| Crystal | Space group | System | Functional | Remark | Result |
|---|---|---|---|---|---|
| monoclinic (P21/c) Hf0.5Zr0.5O2 | - | clamped to the polar phase's (001) plane at -3% biaxial strain, in its own lowest orientation, one quasi-random Hf16Zr16O64 cell | HSE06 on r2SCAN+rVV10 geometries | not checked against measurements | ΔE_HOMO relative to the polar Pca2_1 film, aligned at the anions -0.13 eV; E_CBM − E_CBM(polar Pca21 film), aligned at the anions -0.31 eV |
| alpha-molybdenum(IV) telluride | - | Si_Te defect | HSE | a lower state may be missing | minimum stable charge state -1 e |
| polar orthorhombic (Pca21) HfO2 with Nb on 12.5% of the cation sites and N on 6.25% of the anion sites | - | stress-free, one quasi-random Hf28Nb4O60N4 cell, lowest unconstrained path found for polarization reversal in 32 formula units | r2SCAN+rVV10 | not checked against measurements | polarization switching barrier 59.9 meV per formula unit |
| gas-phase dissociation SiMe(NCO) → SiMe + NCO | - | - | ωB97M-V//ωB97X-D3(BJ) | not checked against measurements | BDE(0 K) 4.87 eV |
| reaction AlH(CH₃)₂* + ScBr₃* → AlH(CH₃)₂Br* + ScBr₂* on the Al/Sc-terminated Al₃Sc(111) surface | - | - | harmonic transition-state theory on rev-vdW-DF2 | this method missed its lab check on barriers; the saddle is only one stage's, and another may be higher; DFT didn't follow the whole path | log10 of the forward reaction rate per site in s⁻¹ at unit coverages and 200 °C 3.8; log10 of the forward reaction rate per site in s⁻¹ at unit coverages and 300 °C 5.2; log10 of the forward reaction rate per site in s⁻¹ at unit coverages and 400 °C 6.2; lg(k_rev/s⁻¹) at 300 °C, site-normalised, unit coverages 12.6 |
| polar o-phase (Pca21) Hf₀.₂₅Zr₀.₇₅O₂ containing uncompensated O vacancies at a site concentration of 3.12% | - | zero stress, one Zr₂₄Hf₈O₆₂ special quasirandom structure (SQS) | DFT-LDA | not checked against measurements | calculated band gap (counting any defect levels) 1.25 eV |
| the gas-phase ion-pair formation e⁻ + SnH2F2 → SnHF2⁺ + H⁻ + e⁻ | - | - | PBE0-D3(BJ)//ωB97X-D3(BJ) | not checked against measurements | 0 K thermochemical threshold energy 11.33 eV |
| pseudomorphic Pt on Au(110) | - | - | GGA-PBEsol | the same calculation in r2SCAN+rVV10 missed its lab check on wetting; two layers have merged into one denser, buckled layer | ΔE per atom for adding monolayer 2 from unstrained bulk metal 0.00 eV; ΔE per atom for adding monolayer 3 from unstrained bulk metal 0.16 eV |
| CH₃C(CH₃)NCCH* dissociation into CH₃C(CH₃)N* and CHC* on the Co/Si-terminated CoSi(100) surface | - | - | r2SCAN+rVV10//rev-vdW-DF2 | not checked against measurements; the slab's lower magnetic state isn't used | ΔE_rxn (species adsorbed separately) -0.38 eV |
| diamond cubic Si | Fd-3m | vacancy of Si, charge +1, spin 1/2, about D2d symmetry, nucleus: Si with 4 Si at 2.35 to 2.41 Å, 3.95 Å from the atom with the most spin, mean of 4 alike | DD-PBE0 on HSE06 geometries | the ground state is unsure; may not be the lowest state of this charge; not fully relaxed; not the lowest state that a search found | net unpaired spin inside the atomic Voronoi polyhedron 0.005 electrons |
| amorphous HfO2 with 6.7 OH per nm² | - | reaction O-H* + Hf(MeCp)2Me(OMe) → O-Hf(MeCp)2Me* + MeOH (Hf(MeCp)2Me(OMe) = methoxo(methyl)bis(methylcyclopentadienyl)hafnium) at a full inhibitor layer of acetylacetone (enol) (bound by Hacac + OH* → C5H7O2* + H2O; 3.3 per nm²), less one molecule per cell,, 1.19 nm² cell | rev-vdW-DF2//r2SCAN+rVV10 | not checked against measurements; a spectator ligand has slipped on or left its metal; one patch of a glass that a learned potential made | saddle-point energy relative to the isolated reactants 1.54 eV; transition-state energy relative to the adsorbed state 2.30 eV; ΔE‡ shift of the TS level by the inhibitor (inhibited − uninhibited, best site on each) 2.03 eV |
| RuAl (CsCl prototype), Σ3 (112)[11̄0] symmetric tilt grain boundary, Cl on Ru site | - | Γ = 1/0.87 atoms/nm² | GGA-PBEsol | not checked against measurements | ΔE_seg for the lowest-energy segregation site, bulk RuAl substitutional reference (negative = attractive) -0.92 eV |